Calculated properties

CuCo3O4 (P-4m2) by r²SCAN+U → computed direct band gap 0.80 eV
RuRh2Te6 (P2/m) by r²SCAN+rVV10 → formation energy per atom -0.45 eV/atom
CoW2MgP4 (P-6m2) by r²SCAN+rVV10 → atomic volume 14.6 Å³/atom
Al7O2F17 (Cc) by r²SCAN → atomic volume 10.5 Å³/atom
CuPd5V2 (Cmmm) by r²SCAN → formation energy per atom -0.26 eV/atom
MoMg3N4 (P-1) by r²SCAN → density 4.55 g/cc, formation energy with respect to competing phases 95 meV atom⁻¹, atomisation energy per atom 4.65 eV/atom
Ni3Sc3Y2 (Cmcm) by r²SCAN (remark: the magnetic order is undecided) → maximum local magnetic moment 0.11 μ_B, spontaneous magnetization 0.01 T, abs((N_↑ − N_↓)/(N_↑ + N_↓)) at EF 7 %
WPtSe4 (P312) by rev-vdW-DF2 → atomic volume 21.2 Å³/atom
Zn3PtPdIrCoCr (P4/nmm) by r²SCAN (remark: the magnetic order is undecided) → net magnetization 0.00 μB per atom
Mg3YP3 (P-31m) by r²SCAN+rVV10 → computed direct band gap 1.60 eV
TiHfAg2O5 (P1) by r²SCAN → formation energy per atom -2.33 eV/atom
Zn2HfMg (R3m) by r²SCAN → formation energy per atom -0.14 eV/atom